First-principles data

r²SCAN gives the neutral V_O defect in CuTaO₃ in C2/m (O-rich) an E_form of 5.02 eV.

r²SCAN predicts that a neutral Al vacancy in MgPtAl2 in Cmcm (Al-rich) has an E_form of 1.98 eV.

r²SCAN predicts that the neutral V_O defect in KPrO₂ in R-3m (O-rich) has an E_form of 6.78 eV.

r²SCAN predicts that the neutral V_Nb defect in CaNb₂Ir₂ in I4/mmm (Nb-rich) has an E_form of 2.32 eV.

r²SCAN gives the neutral V_N defect in Sc₈N₇ in Fm-3m (N-rich) an E_form of 4.25 eV.

r²SCAN predicts that the neutral V_Ga defect in Dy₂Pd₄Ga₃ in Cmce (Ga-rich) has an E_form of 1.47 eV.

r²SCAN predicts that the neutral V_O defect in Na₂AlRhO₄ in C2/m (O-rich) has an E_form of 4.05 eV.

r²SCAN gives the neutral V_Mn defect in β-MnNi (Mn-rich) an E_form of 2.07 eV.

r²SCAN gives a neutral N vacancy in Zr3CN2 in P-3m1 (N-rich) an E_form of 3.59 eV.

r2SCAN+U predicts that a neutral Mo vacancy in GaMoO3 in C2/c (Mo-rich) has an E_form of 3.07 eV.

HSE06 predicts that a neutral Se vacancy in BaCaCdSe3 in Cmcm (Se-rich) has an E_form of 2.79 eV.

r²SCAN gives the neutral V_N defect in ZrTiInN in P6₃mc (N-rich) an E_form of 4.68 eV.

r2SCAN+D4 predicts that a neutral S vacancy in BiOS in I4/mmm (S-rich) has an E_form of 0.63 eV.

r2SCAN+rVV10 predicts that the neutral V_Se defect in Mg₂CdZn₂Se₅ in Imm2 (Se-rich) has an E_form of 3.15 eV.

r²SCAN gives a neutral N vacancy in Zr4In2N in I41/amd (N-rich) an E_form of 4.20 eV.

r2SCAN+rVV10 gives the neutral V_Cd defect in AgCdAlTe₃ in Cm (Cd-rich) an E_form of 1.46 eV.